Simulation summary

AlN, calcium atom occupying an aluminum lattice site neighboring a calcium atom occupying an aluminum lattice site, charge +1, spin 3/2, about C1 symmetry, nucleus: Al with 4 N at 1.86 to 1.90 Å, 3.92 Å from the atom with the most spin / HSE06 hybrid DFT (remark: the ground state is unsure) / e²qQ/h of ²⁷Al: 6.52 MHz / electric field gradient asymmetry parameter: 0.69 / ∫(ρ↑ − ρ↓) dV over the atom's Voronoi cell: -0.005 electrons / local s-channel spin population (PAW-sphere projection): -0.003 electrons / l = 1 component of the spin population in the atom's PAW sphere: -0.006 electrons / d-projected spin magnetization within the atom's PAW sphere: 0.003 electrons